The reaction O-As(NMe2)2* + H2O → O-As(NMe2)(OH)* + HNMe2 (co-reactant's ligand exchange; following O-H* + As(NMe2)3 → O-As(NMe2)2* + HNMe2; the grafted As is bonded to one O of the surface) on α-cristobalite SiO<sub>2</sub>(101) surface with 4.9 single silanol groups/nm² (1.63 nm² cell) was studied in r²SCAN+rVV10, where its length of the newly formed As–O bond in the product equals 1.84 Å and its length of the newly formed H–O bond in the product equals 0.97 Å.